We ran r2SCAN+rVV10 on Fd-3m C(110) on P21/c Ba3As14(010) and found that its minimum atom–atom distance between film and substrate is 1.97 Å.
When a crystalline HfTi electrode on a-Al₂O₃, with 4.5 interfacial O atoms per nm² is calculated with r2SCAN meta-GGA (remark: a learned potential made the glass), the vacuum work function of the electrode cleaved from the insulator is 3.931 eV and the unrelaxed W_sep is 2.838 J/m².
When Ag(111) on an AlF₃(101̄0) substrate is calculated with r2SCAN+rVV10 with HSE06 band edges, the Schottky barrier height for electrons is 2.30 eV.
When zinc occupying Ge or Si lattice sites at the interface of Si₀.₇₅Ge₀.₂₅ on (110)-oriented silicon (0.6×10¹⁴ per cm²) is calculated with r2SCAN meta-GGA (remark: the alloy is an ordered stand-in), the energy of segregation from the silicon interior to the interface is -0.22 eV and the E_seg (relative to bulk Si₀.₇₅Ge₀.₂₅) is 0.04 eV.